{"formula": "Ni3ZnMn4O12", "sg": "R-3, rhombohedral", "xc": "r²SCAN", "largest spin moment on one atom [μB]": 2.900}
{"formula": "MnHg2Te3", "sg": "Cm", "case": "+4.5% shear strain between [010] and [001]", "xc": "LDA", "largest spin moment on one atom [μB]": 3.842, "energy relative to the unstrained cell [meV/atom]": 2.252, "shear stress [GPa]": 0.512}